scandium trialuminide (Pm-3m), unsupported 1.02-nm-thick nanosheet with (100) faces, made, ordered array of 6 oxygen adatoms per nm² on the upper face of 5 atomic layers ending in aluminum on both sides; PBEsol on rescaled r2SCAN geometries (remark: this method missed its lab check on elements' work functions); average work function of the top and bottom surfaces: 4.68 eV
a-SiO2 with an OH site density of 4.1 sites/nm², reaction O-[C3H9Si]* + SiH(NMe2)3 → O-SiH(NMe2)2* + [C3H9Si]NMe2 (SiH(NMe2)3 = tris(dimethylamino)silane) at a full inhibitor layer of (dimethylamino)trimethylsilane (bound by SiMe3(NMe2) + H* → SiC3H9* + C2H7N; 2.8 per nm²), less one molecule per cell,, A = 1.45 nm², P = 10 Pa; transition-state theory on HSE06-D3(BJ)//r2SCAN+rVV10 (remark: not checked against measurements; one patch of a glass that a learned potential made; the slab has a lower form; with estimated vibrations); log10(r_net / s⁻¹) per site at 150 °C, competing reactions neglected: -26.0; log10(r_net / s⁻¹) per site at 250 °C, competing reactions neglected: -21.6; log10(r_net / s⁻¹) per site at 350 °C, competing reactions neglected: -18.6